Simulation summary

r2SCAN+D3(BJ)-ATM predicts that La2Pd2O5 in P42/m has a theoretical band gap of 1.48 eV. GLLB-SC predicts that wurtzite beryllium selenide has a theoretical band gap of 5.08 eV. As measured, BeSe (F-43m) has a band gap of 4.0 eV. HSE06 predicts that C4Nb2TaV in #166 has a theoretical band gap of 0.00 eV. r2SCAN+SOC predicts that CoCrNi2 in #123 (same cell size and shape as CrCoPt2) has a theoretical band gap of 0.00 eV. HISS predicts that Al2AsCd4N8P in #6 has a theoretical band gap of 2.93 eV. HSE06 gives Hf3Si2 in #127 ((110) plane strained biaxially by -2%) a theoretical band gap of 0.00 eV. HSE06 gives O8PbSr6 in #225 a theoretical band gap of 2.94 eV. LDA (VWN) gives YZn2Ga2 in I4/mmm a theoretical band gap of 0.00 eV. r2SCAN gives CrTa5 in #12 (uniaxially strained by -1% along [001]) a theoretical band gap of 0.00 eV. HISS gives Al2AsB2N3 in #35 (remark: doubtful) a theoretical band gap of 0.40 eV. HSE06 predicts that Al2CuHf2Pd in #12 has a theoretical band gap of 0.00 eV. CAM-B3LYP predicts that BiCdPSi in #24 has a theoretical band gap of 2.66 eV. HSE12s gives BiGe2ScSe5 in #156 a theoretical band gap of 0.00 eV. DD-RSH-CAM predicts that At4AuIn in #82 has a theoretical band gap of 2.15 eV. BEEF-vdW gives TaMoSe2Te2 in P3m1 (-0.8% biaxial strain in the (0001) plane) a theoretical band gap of 0.00 eV. HSE06 gives K2O6RuTi in #225 a theoretical band gap of 0.00 eV. r2SCAN gives Al2Ga3N2P3 in #119 a theoretical band gap of 0.38 eV. HSE06 predicts that CsH2NaPd in #107 ((001) plane strained biaxially by -1.5%) has a theoretical band gap of 0.80 eV. r2SCAN predicts that CoPdAu2In in P3m1 (remark: not the ground state) has a theoretical band gap of 0.00 eV. PBEsol predicts that AlCu4Mg3 in #123 has a theoretical band gap of 0.00 eV. PBEsol gives divanadium hydride in #21 a theoretical band gap of 0.00 eV. When VH0.5 (alloy) is measured, the band gap is 0 eV (a metal, no gap). r2SCAN+D3(BJ)-ATM gives Rh2O3(II)-type gallium(III) oxide a theoretical band gap of 3.25 eV. Experiment gives Ga2O3 (β, C2/m) a band gap of 4.6 eV. LDA gives 3R-molybdenum disulphide (uniaxially strained by +1.5% along [11-20]) a theoretical band gap of 0.69 eV. r2SCAN+rVV10 predicts that Bi2Ga2STe5 in #160 has a theoretical band gap of 0.00 eV.